As substituting for Ca (As_Ca) in CaF2 (Fm-3m) was studied in hybrid DFT (HSE06) (remark: this charge state isn't settled), where its distance between As and its nearest neighbor F in the -1 charge state equals 2.11 Å, its arsenic displacement from the lattice site in the -1 charge state equals 1.10 Å, its distance between As and its nearest neighbor F in the -2 charge state equals 2.13 Å, its arsenic displacement from the lattice site in the -2 charge state equals 1.01 Å, its distance between As and its nearest neighbor F in the -3 charge state equals 2.21 Å and its arsenic displacement from the lattice site in the -3 charge state equals 1.19 Å.